{"compound": "tetragonal ScRh2Si2", "space_group": "I4/mmm", "method": "PBEsol+DMFT", "largest lasting moment of a d shell in the paramagnet [μB]": 0.038, "largest instantaneous moment of a d shell [μB]": 1.164, "mass enhancement of the quasiparticles": 1.035}
{"compound": "CsCl-type CoAl", "method": "PBEsol+DMFT", "largest lasting moment of a d shell in the paramagnet [μB]": 0.138, "largest instantaneous moment of a d shell [μB]": 1.315, "mass enhancement of the quasiparticles": 1.381}
{"compound": "orthorhombic Mg3MoP4", "space_group": "Pmn21", "system": "ε_[100] = -0.5%, uniaxial", "method": "PBEsol+DMFT", "largest lasting moment of a d shell in the paramagnet [μB]": 0.053, "largest instantaneous moment of a d shell [μB]": 1.747}
{"compound": "MoPt4", "space_group": "I4/m", "method": "PBEsol+DMFT", "largest lasting moment of a d shell in the paramagnet [μB]": 0.118, "largest instantaneous moment of a d shell [μB]": 1.802, "mass enhancement of the quasiparticles": 1.040}
{"compound": "tetragonal LaFeGe", "space_group": "I41md", "method": "PBEsol+DMFT", "remark": "not the ground state", "largest lasting moment of a d shell in the paramagnet [μB]": 2.208, "largest instantaneous moment of a d shell [μB]": 2.538}
{"compound": "trigonal ordered MoPtSe3.5Te0.5", "space_group": "P3m1", "method": "PBEsol+DMFT", "largest lasting moment of a d shell in the paramagnet [μB]": 0.422, "largest instantaneous moment of a d shell [μB]": 1.925}
{"compound": "WCo2Ni", "space_group": "P4/mmm", "system": "on the lattice of TiCo2Ni", "method": "PBEsol+DMFT", "largest lasting moment of a d shell in the paramagnet [μB]": 0.104, "largest instantaneous moment of a d shell [μB]": 1.466, "mass enhancement of the quasiparticles": 1.254}
{"compound": "La3RuSb", "space_group": "Pm-3m", "method": "PBEsol+DMFT", "largest lasting moment of a d shell in the paramagnet [μB]": 0.000, "largest instantaneous moment of a d shell [μB]": 1.439, "mass enhancement of the quasiparticles": 1.013}
{"compound": "orthorhombic Y2PdSi", "space_group": "Amm2", "method": "PBEsol+DMFT", "largest lasting moment of a d shell in the paramagnet [μB]": 0.000, "largest instantaneous moment of a d shell [μB]": 0.768, "mass enhancement of the quasiparticles": 1.003}
{"compound": "Nb3WS8", "space_group": "R-3m", "method": "PBEsol+DMFT", "largest lasting moment of a d shell in the paramagnet [μB]": 0.173, "largest instantaneous moment of a d shell [μB]": 1.680, "mass enhancement of the quasiparticles": 1.078}
{"compound": "rhombohedral Ti2W3", "space_group": "R-3m", "system": "(0001) biaxial strain, ε = +1%", "method": "PBEsol+DMFT", "largest lasting moment of a d shell in the paramagnet [μB]": 0.176, "largest instantaneous moment of a d shell [μB]": 1.609, "mass enhancement of the quasiparticles": 1.116}
{"compound": "tetragonal Pb2CuO2F2", "space_group": "I4/mmm", "system": "same cell size and shape as Ba2CuO2F2", "method": "PBEsol+DMFT", "largest lasting moment of a d shell in the paramagnet [μB]": 0.825, "largest instantaneous moment of a d shell [μB]": 0.929}
{"compound": "tetragonal Y2NiZn", "space_group": "P4/mmm", "method": "PBEsol+DMFT", "largest lasting moment of a d shell in the paramagnet [μB]": 0.065, "largest instantaneous moment of a d shell [μB]": 1.017, "mass enhancement of the quasiparticles": 1.101}
{"compound": "monoclinic NiNb2O6", "space_group": "C2/m", "method": "PBEsol+DMFT", "largest lasting moment of a d shell in the paramagnet [μB]": 1.875, "largest instantaneous moment of a d shell [μB]": 1.914}
{"compound": "tetragonal BaNiPF", "space_group": "P4/nmm", "system": "(001) biaxial strain, ε = -0.8%", "method": "PBEsol+DMFT", "largest lasting moment of a d shell in the paramagnet [μB]": 0.036, "largest instantaneous moment of a d shell [μB]": 0.917, "mass enhancement of the quasiparticles": 1.115}
{"compound": "tetragonal Ta2Hf2Ru", "space_group": "I4/mmm", "method": "PBEsol+DMFT", "largest lasting moment of a d shell in the paramagnet [μB]": 0.083, "largest instantaneous moment of a d shell [μB]": 1.499, "mass enhancement of the quasiparticles": 1.020}
{"compound": "orthorhombic ordered CuSn0.5Si0.5O3", "space_group": "Pmm2", "system": "sheared by +2.25% between the [100] and [010] axes", "method": "PBEsol+DMFT", "remark": "not the ground state", "largest lasting moment of a d shell in the paramagnet [μB]": 0.858, "largest instantaneous moment of a d shell [μB]": 0.941}
{"compound": "TiSiC2", "space_group": "P-4m2", "method": "PBEsol+DMFT", "largest lasting moment of a d shell in the paramagnet [μB]": 0.000, "largest instantaneous moment of a d shell [μB]": 1.441}
{"compound": "tetragonal Fe5Ni", "space_group": "P4/mmm", "system": "ε_[001] = -1.5%, uniaxial", "method": "PBEsol+DMFT", "remark": "not the ground state", "largest lasting moment of a d shell in the paramagnet [μB]": 1.881, "largest instantaneous moment of a d shell [μB]": 2.424, "mass enhancement of the quasiparticles": 4.146}
{"compound": "MnCoNiIn", "space_group": "F-43m", "method": "PBEsol+DMFT", "largest lasting moment of a d shell in the paramagnet [μB]": 3.639, "largest instantaneous moment of a d shell [μB]": 3.776}
{"compound": "tetragonal Ca2CoPtN", "space_group": "P4/mmm", "method": "PBEsol+DMFT", "largest lasting moment of a d shell in the paramagnet [μB]": 1.409, "largest instantaneous moment of a d shell [μB]": 1.841, "mass enhancement of the quasiparticles": 3.936}
{"compound": "tetragonal Ir5Co", "space_group": "P4/mmm", "method": "PBEsol+DMFT", "largest lasting moment of a d shell in the paramagnet [μB]": 0.621, "largest instantaneous moment of a d shell [μB]": 1.595, "mass enhancement of the quasiparticles": 1.429}
{"compound": "tetragonal ScTiZn", "space_group": "P4/nmm", "method": "PBEsol+DMFT", "largest lasting moment of a d shell in the paramagnet [μB]": 0.123, "largest instantaneous moment of a d shell [μB]": 1.697, "mass enhancement of the quasiparticles": 1.062}
{"compound": "tetragonal Ti2Ta5Mo", "space_group": "I4/mmm", "method": "PBEsol+DMFT", "largest lasting moment of a d shell in the paramagnet [μB]": 0.271, "largest instantaneous moment of a d shell [μB]": 1.727, "mass enhancement of the quasiparticles": 1.102}